First-principles data

scandium trialuminide in Pm-3m, no. 221, L1_2 structure, equibiaxial tension in the (100) plane with equal in-plane strains, free along the normal by DFT-r2SCAN -> small-strain biaxial modulus 230 GPa